Calculated properties

Formula	Case	Functional	Remark	Result
bare (111) face of copper	reaction Hf(NO3)4 → HfN4O12* (with its ring open) at a full inhibitor layer of acetic acid (bound by AcOH → C2H3O2* + ½ H2; 6.7 per nm²), 1.48 nm² cell	r²SCAN+rVV10	not checked against measurements; an unconfirmed saddle; the inhibitors move aside, over an unknown barrier	transition-state energy (relative to the separated reactants) 0.04 eV; activation barrier (from the adsorbed state) 0.67 eV
bare (110) face of tungsten	reaction Hf(OtBu)4 → Hf(OtBu)3* + OtBu* (Hf(OtBu)4 = tetrakis(tert-butoxo)hafnium) at a full inhibitor layer of pyridine (bound by pyridine → C5H4N* + ½ H2; 4.7 per nm²), less one molecule per cell,, 1.48 nm² cell	optB88-vdW//r²SCAN+rVV10	not checked against measurements; from a constrained structure, not a true saddle; the inhibitors move aside, over an unknown barrier	transition-state energy (relative to the separated reactants) 2.50 eV; activation barrier (from the adsorbed state) 3.87 eV; shift of the transition-state energy by the inhibitor (inhibited less uninhibited surface, each at its best site) 4.92 eV
amorphous SiO₂ with 4.1 OH/nm²	reaction [C2H3O2]* + Hf(MeCp)2Me2 → Me* + [C2H3O2]Hf(MeCp)2Me (Hf(MeCp)2Me2 = dimethylbis(methylcyclopentadienyl)hafnium) at a full inhibitor layer of acetic acid (bound by AcOH + OH* → C2H3O2* + H2O; 3.4 per nm²), less one molecule per cell,, 1.45 nm² cell	optB88-vdW//r²SCAN+rVV10	not checked against measurements; from a constrained structure, not a true saddle; one patch of a glass that a learned potential made; the slab has a lower form	transition-state energy (relative to the separated reactants) 0.20 eV; activation barrier (from the adsorbed state) 1.22 eV
amorphous Al2O3 with 7.2 OH per nm²	reaction O-H* + Mo(NMe2)4 → O-Mo(NMe2)3* + HNMe2 (Mo(NMe2)4 = tetrakis(dimethylamido)molybdenum) at a full inhibitor layer of aniline (bound by aniline + OH* → C6H6N* + H2O; 4.5 per nm²), 1.11 nm² cell	rev-vdW-DF2//r²SCAN+rVV10	not checked against measurements; from a constrained structure, not a true saddle; its electronic state is in doubt; one patch of a glass that a learned potential made; other bonds change too; the slab has a lower form	transition-state energy (relative to the separated reactants) 10.84 eV; activation barrier (from the adsorbed state) 11.42 eV; shift of the transition-state energy by the inhibitor (inhibited less uninhibited surface, each at its best site) 11.74 eV
bare Ru(0001)	reaction Ru(chd)(CO)3 → Ru(chd)(CO)2* + CO* (Ru(chd)(CO)3 = tricarbonyl(1,3-cyclohexadiene)ruthenium) at a full inhibitor layer of butanal (bound by butanal → C4H7O* + ½ H2; 3.8 per nm²), 1.57 nm² cell	rev-vdW-DF2//r²SCAN+rVV10	not checked against measurements; an unconfirmed saddle	transition-state energy (relative to the separated reactants) 0.71 eV; activation barrier (from the adsorbed state) 1.33 eV; shift of the transition-state energy by the inhibitor (inhibited less uninhibited surface, each at its best site) 4.14 eV
TiN(100) (clean surface)	reaction [C2H5O]* + Ru(EtCp)(dmpd) → dmpd* + [C2H5O]Ru(EtCp) (Ru(EtCp)(dmpd) = (2,4-dimethylpentadienyl)(ethylcyclopentadienyl)ruthenium) at a full inhibitor layer of ethanol (bound by EtOH → C2H5O* + ½ H2; 6.7 per nm²), less one molecule per cell,, 1.78 nm² cell	optB88-vdW//r²SCAN+rVV10	not checked against measurements; from a constrained structure, not a true saddle	transition-state energy (relative to the separated reactants) 4.94 eV; activation barrier (from the adsorbed state) 5.85 eV
amorphous Si3N4 with 4.3 NH2 and 4.3 NH per nm²	reaction N-H* + MoCl5 → N-MoCl4* + HCl at a full inhibitor layer of pivalic acid (bound by tBuCOOH + NH2* → C5H9O2* + NH3; 3.4 per nm²), less one molecule per cell,, 1.16 nm² cell	rev-vdW-DF2//r²SCAN+rVV10	not checked against measurements; from a constrained structure, not a true saddle; its edge-sharing tetrahedra may be unusually reactive; one patch of a glass that a learned potential made; the slab has a lower form; the true top may be higher	transition-state energy (relative to the separated reactants) -0.56 eV; activation barrier (from the adsorbed state) 0.41 eV; shift of the transition-state energy by the inhibitor (inhibited less uninhibited surface, each at its best site) 0.28 eV
amorphous hydrogenated silicon carbide (a-SiC:H) containing 42 at.% hydrogen (Si₄₀C₄₄H₆₀ model)	reaction Si-C + HF → Si-F + H-C of one molecule with one Si-C bond, mean over 3 typical bonds	PBE0-D3(BJ) on r²SCAN+rVV10 geometries	barely checked against measurements; the glass is a bond-switching model; probably about 0.2 eV too low, to judge by coupled cluster on molecules; at some sites a higher saddle may lie on the way	transition-state energy (relative to the free gas and the empty glass) 2.08 eV; activation barrier (from the molecule's lowest state beside the bond) 2.01 eV
amorphous HfO2 with 6.7 OH per nm²	reaction O-H* + Hf(MeCp)2Me(OMe) → O-Hf(MeCp)2Me* + MeOH (Hf(MeCp)2Me(OMe) = methoxo(methyl)bis(methylcyclopentadienyl)hafnium) at a full inhibitor layer of aniline (bound by aniline + OH* → C6H6N* + H2O; 4.2 per nm²), 1.19 nm² cell	HSE06-D3(BJ)//r²SCAN+rVV10	not checked against measurements; a surface atom is drawn up, over an unknown barrier; from a constrained structure, not a true saddle; one patch of a glass that a learned potential made	transition-state energy (relative to the separated reactants) 2.98 eV; activation barrier (from the adsorbed state) 3.83 eV; shift of the transition-state energy by the inhibitor (inhibited less uninhibited surface, each at its best site) 3.83 eV
P2O5-SiO2 glass with an atomic ratio Si:P of 8:1 (model composition Si₃₂P₄O₇₄)	reaction Si-O + H2O → Si-OH + H-O of one molecule with one Si-O bond, at one 1.62 Å bond picked as typical, with the attacked Si bonded to 4 O, and the leaving O to 2 Si at an angle of 137° to the bond	r²SCAN+rVV10	barely checked against measurements; the glass is a bond-switching model; probably about 0.2 eV too low, to judge by coupled cluster on molecules; includes a lasting rearrangement of the glass	transition-state energy (relative to the free gas and the empty glass) 1.35 eV
amorphous Si₂₈B₂₄N₅₄C₈H₁₀ cell representing SiBCN with 8 at.% H	reaction Si-C + H2 → Si-H + H-C of one molecule with one Si-C bond, at one 1.96 Å bond picked as typical, with the attacked Si bonded to 3 N and 1 C, and the leaving C to 1 B and 3 Si at angles of 80°, 108° and 134° to the bond	r²SCAN on r²SCAN+rVV10 geometries	barely checked against measurements; the glass is a bond-switching model; other bonds change too; this glass's gap and easiest reactions may be those of defects; probably about 0.2 eV too low, to judge by coupled cluster on molecules	transition-state energy (relative to the free gas and the empty glass) 2.86 eV; activation barrier (from the molecule's lowest state beside the bond) 0.19 eV
Si₂₂C₂₂O₃₃H₆₆ model of organosilicate glass (SiCOH) with a methyl-to-silicon ratio of 1	reaction Si-CH3 + HF → Si-F + CH4 of one molecule with one Si-CH3 bond, at one 1.84 Å bond picked as typical, with the attacked Si bonded to 3 O and 1 C, and the leaving C to 3 H and 1 Si at angles of 109°, 111° and 113° to the bond	PBE0-D3(BJ) on r²SCAN+rVV10 geometries	barely checked against measurements; the glass is a bond-switching model; probably about 0.2 eV too low, to judge by coupled cluster on molecules	transition-state energy (relative to the free gas and the empty glass) 1.62 eV; activation barrier (from the molecule's lowest state beside the bond) 1.99 eV
BPSG with an atomic ratio B:P:Si = 3:2:14 (modeled as Si₂₈B₆P₄O₇₅)	reaction B-O + HCl → B-Cl + H-O of one molecule with one B-O bond, at one 1.35 Å bond picked as typical, with the attacked B bonded to 3 O, and the leaving O to 1 B and 1 Si at an angle of 142° to the bond	r²SCAN on r²SCAN+rVV10 geometries	barely checked against measurements; the glass is a bond-switching model; probably about 0.2 eV too low, to judge by coupled cluster on molecules; the highest of 2 saddles	transition-state energy (relative to the free gas and the empty glass) 1.69 eV; activation barrier (from the molecule's lowest state beside the bond) 1.59 eV
bare (0001) face of cobalt	reaction HfCl4 → HfCl3* + Cl* at a full inhibitor layer of (dimethylamino)trimethylsilane (bound by SiMe3(NMe2) → SiC5H14N* + ½ H2; 2.0 per nm²), less one molecule per cell,, 1.47 nm² cell	rev-vdW-DF2//r²SCAN+rVV10	not checked against measurements; from a constrained structure, not a true saddle	transition-state energy (relative to the separated reactants) -2.14 eV; activation barrier (from the adsorbed state) 0.12 eV; shift of the transition-state energy by the inhibitor (inhibited less uninhibited surface, each at its best site) -0.40 eV
TiO₂ glass	reaction Ti-O + NH3 → Ti-NH2 + H-O of one molecule with one Ti-O bond, mean over 3 typical bonds	r²SCAN+rVV10	barely checked against measurements; a learned potential made the glass; probably about 0.2 eV too low, to judge by coupled cluster on molecules; the search is unsure in glasses with a metal; at some sites the attacked bond doesn't fully break	transition-state energy (relative to the free gas and the empty glass) 2.19 eV
OSG network (SiCOH) of composition Si₂₇C₁₈O₄₅H₅₄ with 1.5 silicon atoms per CH3 group	reaction Si-O + NH3 → Si-NH2 + H-O of one molecule with one Si-O bond, at one 1.64 Å bond picked for a low transition state, with the attacked Si bonded to 3 O and 1 C, and the leaving O to 2 Si at an angle of 130° to the bond	r²SCAN+rVV10	barely checked against measurements; the glass is a bond-switching model; probably about 0.2 eV too low, to judge by coupled cluster on molecules	transition-state energy (relative to the free gas and the empty glass) 0.97 eV; activation barrier (from the molecule's lowest state beside the bond) 1.23 eV
hydroxylated m-ZrO₂(1̄11) surface (4.5 bridging OH/nm²)	reaction O-H* + Ru(EtCp)2 → O-Ru(EtCp)* + EtCpH (Ru(EtCp)2 = bis(ethylcyclopentadienyl)ruthenium) at a full inhibitor layer of trimethoxy(propyl)silane (bound by Si(nPr)(OMe)3 + H* → SiC5H13O2* + CH4O; 2.3 per nm²), less one molecule per cell,, 1.33 nm² cell	optB88-vdW//r²SCAN+rVV10	not checked against measurements	transition-state energy (relative to the separated reactants) 1.50 eV; activation barrier (from the adsorbed state) 2.95 eV; shift of the transition-state energy by the inhibitor (inhibited less uninhibited surface, each at its best site) 0.97 eV; reaction energy (from the separated reactants to the adsorbed products) 0.91 eV; reaction energy (from the separated reactants to the separated products) 0.67 eV